First-principles data

Crystal	Symmetry	System	Functional	WF [eV]
Ga2MgNi2Y(10-10) surface	P-3m1, trigonal	film 3.6 angstroms in thickness	DFT-r2SCAN	4.4